Calculated properties

formula  case  functional  remark  average Sn nearest-neighbor distance [angstrom]  shift of Sn away from its nominal lattice site [angstrom]  mean nearest-neighbour distance at the substitution site in the pristine host [angstrom]
F-43m AlAs host with tin incorporated at 1.56% of the aluminum lattice positions (3.4×10²⁰ cm⁻³)  neutral dopant in a -43m configuration, repeated periodically, cell clamped at the dopant-free r2SCAN lattice  DFT (r2SCAN)  not checked against measurements  2.624  0.00  2.459